Calculated properties

Sc-Cd compound Sc3Cd (P6_3/mmc) | PBE | D(E) averaged from about 0.2 eV below to about 0.2 eV above EF 1.497 states/eV per atom
In5AlAs6 (indium aluminum arsenide) (P1), Ge incorporated on the As sublattice (site 4 of 6), 1 in 12 | r2SCAN+SOC (remark: doubtful: it includes the strain energy of another functional's geometry) | substitution energy E_sub 1.53 eV
VS2 (vanadium sulfide) (P-3m1), nanosheet, 3 layers | PBE+D3(BJ) | cleavage energy 0.64 J/m2
MgZnO2 (magnesium zinc oxide) (P-6m2), (11-20) facet, 5.2 Å film | PBEsol | ionization potential 4.90 eV